Simulation summary

crystal  space group  system  method  remark  result
TaMnIrAl  F-43m  +1.5% uniaxial strain along [111]  MACE-MPA-0 (machine-learned potential)  -  lowest optical phonon at the zone centre (negative if imaginary) 144.5 cm⁻¹
MnO2  Pnnm  at 4.5 GPa  r²SCAN  -  lowest optical phonon at the zone centre (negative if imaginary) 145.2 cm⁻¹
FePSe  Pmn2_1  -  PBEsol  without LO-TO splitting  highest zone-center phonon frequency 405 cm-1
NaInSiO4  I-4  -  HSE06  -  computed band gap 4.53 eV